DFT results

Q: What does DFT-r2SCAN give for Fe₇Ni₂ intermetallic [P3̄m1] (+3.6% (0001) biaxial strain)?
A: The calculated band gap is 0.0 eV.

Task: estimate the DFT-HSE06 result for Ca₂AuZn₂Sb₃ (calcium gold zinc antimonide) [P6₃/mmc] (under 0.5 GPa).
Answer: calculated band gap 0.0 eV

Q: What does DFT-r2SCAN give for KCaNb₂O₆ (potassium calcium niobium oxide) [Cmmm]?
A: The calculated band gap is 0.0 eV.

Task: estimate the optB86b-vdW result for Nb₅WCo₄ intermetallic [P4/mmm] (uniaxial strain ∥ [001]: +1.5%, transverse dimensions constant).
Answer: calculated band gap 0.0 eV

Q: What does DFT (LDA) give for BaCdH₄F₈ [F222]?
A: The calculated band gap is 5.4 eV.

Task: estimate the PBE0@PBE result for NaSrHfNbO₆ [F4̄3m] (under biaxial strain of +3% in the (001) plane, other dimensions fixed).
Answer: calculated band gap 4.9 eV

Q: What does HSE12 give for Ti₂ZrRuN₄ (titanium zirconium ruthenium nitride) [P6̄m2]?
A: The calculated band gap is 0.0 eV.

Q: What does PBEsol+DMFT give for Ca₅Mn₅O₁₃ (calcium manganese oxide) [P4/m] (remark: not the ground state)?
A: The calculated band gap is 1.1 eV.

Task: estimate the M11 result for MnS₆F₂ [C2/m].
Answer: calculated band gap 7.2 eV

Experiment gives GeS (Pnma) a band gap of 1.7 eV (approximate value).
Task: estimate the MS2 result for orthorhombic germanium monosulfide.
Answer: calculated band gap 1.3 eV

Q: What does HISS+SOC give for ScZr₄TiSi₄ (scandium zirconium titanium silicide) [P4/m]?
A: The calculated band gap is 0.0 eV.

Q: What does DFT-HSE06 give for PtP [R-3m] (-4.5% biaxial strain in the (0001) plane)?
A: The calculated band gap is 0.0 eV.

Task: estimate the DFT-HSE06 result for KYIn2I6 [R3].
Answer: calculated band gap 3.4 eV

Q: What does HISS give for RhPdIn₂ intermetallic [P4/mmm] (P4/mmm configuration 1 prior to optimization)?
A: The calculated band gap is 0.0 eV.

When Se (P3121) is measured, the band gap is 1.8 eV (298 K).
Task: estimate the LC-ωPBE result for Se [C2/c].
Answer: calculated band gap 5.9 eV

Q: What does DFT-HSE06 give for La4CoAg2 [C2/m] (at 8 GPa)?
A: The calculated band gap is 0.0 eV.

Q: What does DFT (LDA) give for Mg₃Hg₃S₂Te₄ [P3m1]?
A: The calculated band gap is 0.0 eV.

Q: What does DD-RSH-CAM give for CsKI2O6 [Pm] (+0.75% biaxial strain in the (001) plane)?
A: The calculated band gap is 5.9 eV.

Q: What does vdW-DF give for Ba₂HfNbSe₆ (barium hafnium niobium selenide) [P4/mmm]?
A: The calculated band gap is 0.0 eV.

Task: estimate the r2SCANh+SOC result for Pb₄Sn₂S₃Se₃ [Cm] (-1.5% (100) biaxial strain).
Answer: calculated band gap 0.4 eV

Q: What does DFT-HSE06 give for CsKReBr6 [F-43m] (remark: not the ground state)?
A: The calculated band gap is 2.6 eV.

Q: What does DFT-PBEsol give for Pb₃Sn₂HgTe₆ (lead tin mercury telluride) [C2/m]?
A: The calculated band gap is 0.0 eV.

Measurements on unstrained CsBr (CsCl type, Pm-3m) find a band gap of 7.3 eV (mostly low-temperature values).
Q: What does DFT-HSE06 give for CsCl-type CsBr [Pm-3m] (-2.4% biaxial strain in the (110) plane)?
A: The calculated band gap is 5.6 eV.

Task: estimate the HSE12s result for Ni₅AuIn₉ intermetallic [P31m].
Answer: calculated band gap 0.0 eV

Task: estimate the HSE03 result for CdGaPTe [R3m].
Answer: calculated band gap 0.0 eV

Q: What does HSE12s give for Ba₆SiGeO₂ [I4̄2m]?
A: The calculated band gap is 0.3 eV.

Task: estimate the DFT-HSE06 result for Al₃B₅P₅As₃ [P3m1].
Answer: calculated band gap 0.3 eV

Experimentally, unstrained HfPd2In (Heusler, Fm-3m) has a band gap of 0 eV (a metal, no gap).
Task: estimate the WC result for HfPd2In [P4/mmm] (+1.6% biaxial strain in the (001) plane).
Answer: calculated band gap 0.0 eV

Q: What does HSE06+D3 give for tetrafluorosilane [I4̄3m]?
A: The calculated band gap is 10.2 eV.

Task: estimate the DFT-HSE06 result for FeSn₄ intermetallic [P4/mcc].
Answer: calculated band gap 0.0 eV

Task: estimate the DFT-r2SCAN result for CH₂ClI [Pna2₁] (-0.5% (001) biaxial strain).
Answer: calculated band gap 3.8 eV

Task: estimate the HSE06+D3(BJ) result for perovskite CsCaH3 [Pm-3m].
Answer: calculated band gap 4.3 eV